{"formula": "m-hafnium(IV) oxide", "case": "yttrium–scandium complex (Y_Hf–Sc_Hf), charge 0, atom: Sc with 7 O at 2.06 to 2.29 Å, part of the defect", "xc": "PBEsol ΔSCF on r2SCAN geometries", "remark": "such values missed their lab check, which had only other elements", "Sc 2p core-level shift with respect to Sc_Hf in the -1 charge state [eV]": 0.24}